{"compound": "NaMn2AlO6", "space_group": "Cmcm", "method": "r2SCAN+rVV10", "shear elastic modulus [GPa]": 48, "tensile modulus [GPa]": 120}
{"compound": "rhombohedral NaSiH3", "space_group": "R3m, #160", "method": "r²SCAN", "shear elastic modulus [GPa]": 3, "tensile modulus [GPa]": 7}